[DFT-LDA] TiSi (space group Cmmm), (100) surface, 10.9 Å film: workfunction = 4.1 eV
[DFT (PBE)] CdZn2S2Se (space group Imm2): heat of formation = -0.7 eV atom⁻¹